{"formula": "Hf5Ru6In", "sg": "Immm", "xc": "r²SCAN", "mean Bader charge on hafnium atoms [e]": 1.60, "mean Bader charge on ruthenium atoms [e]": -1.39, "mean Bader charge on indium atoms [e]": 0.34}
{"formula": "Sr3Pd2Al", "sg": "P2_1/c", "xc": "r²SCAN", "mean Bader charge on strontium atoms [e]": 1.23, "mean Bader charge on palladium atoms [e]": -2.27, "mean Bader charge on aluminum atoms [e]": 0.86}
{"formula": "C6H22N4O16P4Zn4", "sg": "P-1", "xc": "r2SCAN+rVV10", "mean Bader charge on nitrogen atoms [e]": -1.14, "mean Bader charge on hydrogen atoms [e]": 0.28, "mean Bader charge on zinc atoms [e]": 1.40, "mean Bader charge on carbon atoms [e]": 0.28, "mean Bader charge on phosphorus atoms [e]": 3.87, "mean Bader charge on oxygen atoms [e]": -1.53}
{"formula": "SrI2", "sg": "Pbca", "xc": "r2SCAN+rVV10", "mean Bader charge on strontium atoms [e]": 1.56, "mean Bader charge on iodine atoms [e]": -0.78}
{"formula": "BaMo2O4(PO4)2", "sg": "P2_1/c", "xc": "r²SCAN", "mean Bader charge on barium atoms [e]": 1.74, "mean Bader charge on molybdenum atoms [e]": 2.85, "mean Bader charge on phosphorus atoms [e]": 3.88, "mean Bader charge on oxygen atoms [e]": -1.27}
{"formula": "Rb2Pa(PO4)2", "sg": "P-3", "xc": "r²SCAN", "mean Bader charge on rubidium atoms [e]": 0.90, "mean Bader charge on protactinium atoms [e]": 2.83, "mean Bader charge on phosphorus atoms [e]": 3.87, "mean Bader charge on oxygen atoms [e]": -1.54}
{"formula": "Na2BaU2O7", "sg": "I4/mmm", "xc": "r2SCAN+U", "mean Bader charge on sodium atoms [e]": 0.87, "mean Bader charge on barium atoms [e]": 1.60, "mean Bader charge on uranium atoms [e]": 2.81, "mean Bader charge on oxygen atoms [e]": -1.28}
{"formula": "Ba4BiAsO", "sg": "I4mm", "xc": "r2SCAN+rVV10", "mean Bader charge on barium atoms [e]": 1.31, "mean Bader charge on bismuth atoms [e]": -1.88, "mean Bader charge on arsenic atoms [e]": -1.91, "mean Bader charge on oxygen atoms [e]": -1.47}
{"formula": "Zr3Ni12Ga", "sg": "P4/mmm", "xc": "r²SCAN", "mean Bader charge on zirconium atoms [e]": 1.57, "mean Bader charge on nickel atoms [e]": -0.43, "mean Bader charge on gallium atoms [e]": 0.43}
{"formula": "Fe6AlSi", "sg": "P4/mmm", "xc": "r²SCAN", "mean Bader charge on iron atoms [e]": -0.22, "mean Bader charge on aluminum atoms [e]": 1.53, "mean Bader charge on silicon atoms [e]": -0.23}
{"formula": "ThTa6Cl18", "sg": "R-3", "xc": "r2SCAN+rVV10", "mean Bader charge on thorium atoms [e]": 2.63, "mean Bader charge on tantalum atoms [e]": 1.43, "mean Bader charge on chlorine atoms [e]": -0.62}
{"formula": "K6V3Cl14", "sg": "P3", "xc": "r2SCAN+U+rVV10", "mean Bader charge on potassium atoms [e]": 0.86, "mean Bader charge on vanadium atoms [e]": 1.64, "mean Bader charge on chlorine atoms [e]": -0.72}